crystal	case	method	remark	activation energy from the local Arrhenius slope for gaseous product desorption at 250 °C [eV]	log10 of the desorption rate constant of the gaseous product in s⁻¹ at 250 °C
amorphous SiO$_2$ surface bearing 4.1 OH groups per nm²	reaction O-H* + CoCp2 → O-Co(C5H5)* + CpH (CoCp2 = bis(cyclopentadienyl)cobalt), 10 Pa gas pressure, 1.45 nm² cell	transition-state theory on rev-vdW-DF2//r2SCAN+rVV10	not checked against measurements; its electronic state is in doubt; one patch of a glass that a learned potential made; other bonds change too; the slab has a lower form	1.40	5.2